At the r2SCAN level, Co3Fe2Si (#164) (remark: 70% if the elements aren't told apart) shows a dominant facet family's share of the equilibrium crystal shape (ECS) area of 40 %. At the r2SCAN level, CoFeV2Zr2 (#38) (remark: 36% if the elements aren't told apart) shows a dominant facet family's share of the equilibrium crystal shape (ECS) area of 25.7 %. At the r2SCAN level, InScY2 (#63) (remark: 50% if the elements aren't told apart) shows a dominant facet family's share of the equilibrium crystal shape (ECS) area of 34 %. According to r2SCAN+rVV10, HfMgSc2 (#25) (remark: 50% if the elements aren't told apart) has a dominant facet family's share of the equilibrium crystal shape (ECS) area of 37.1 %. According to r2SCAN, Fe5Ge (#164) (remark: 43% if the elements aren't told apart) has a dominant facet family's share of the equilibrium crystal shape (ECS) area of 27 %. According to r2SCAN+rVV10, In4Au3AgTe8 (#1) (remark: 49% if the elements aren't told apart) has a dominant facet family's share of the equilibrium crystal shape (ECS) area of 16 %. According to r2SCAN, Sc2PtSi3 (Fmmm) (remark: 68% if the elements aren't told apart) has a dominant facet family's share of the equilibrium crystal shape (ECS) area of 58 %. According to r2SCAN, TaHf5N6 (#12) (remark: 100% if the elements aren't told apart) has a dominant facet family's share of the equilibrium crystal shape (ECS) area of 67 %. According to r2SCAN, Ti2WPd (P4/mmm) (remark: 41% if the elements aren't told apart) has a dominant facet family's share of the equilibrium crystal shape (ECS) area of 26 %. At the r2SCAN level, Cu5Mn (#12) (remark: 61% if the elements aren't told apart) shows a dominant facet family's share of the equilibrium crystal shape (ECS) area of 28 %. At the r2SCAN level, Ru6MnSi5 (#164) (remark: 96% if the elements aren't told apart) shows a dominant facet family's share of the equilibrium crystal shape (ECS) area of 49 %. According to r2SCAN, TiTa2C3 (Immm) (remark: 100% if the elements aren't told apart) has a dominant facet family's share of the equilibrium crystal shape (ECS) area of 67 %. According to r2SCAN, ZrHf (#123) (remark: 31% if the elements aren't told apart) has a dominant facet family's share of the equilibrium crystal shape (ECS) area of 22 %. At the optB86b-vdW level, ZnMg2Te3 (#9) shows a dominant facet family's share of the equilibrium crystal shape (ECS) area of 33 % and a sphericity of the Wulff shape of 0.90. At the r2SCAN level, Hf5BN4 (I4/m) (remark: 92% if the elements aren't told apart) shows a dominant facet family's share of the equilibrium crystal shape (ECS) area of 58.1 %. According to r2SCAN+rVV10, Zn2HgMg2Se5 (#8) has a dominant facet family's share of the equilibrium crystal shape (ECS) area of 34 % and a sphericity of the Wulff shape of 0.905.